DFT results

Compound, System, Theory, Ag–S(ligand) distance (mean) [Å], d_avg(Ag–OH₂) [Å], Number of H-bonds donated by the solute to the outer waters, Number of hydrogen bonds donated to the solute by outer-shell water molecules
[Ag(S2O3)(H2O)]⁻ anion in water, "linear, singlet, ligand bound by 1 S; ligand, in any protonation state: thiosulfate", B3LYP-D4/C-PCM with 12 explicit outer waters, 2.387, 2.192, 2, 6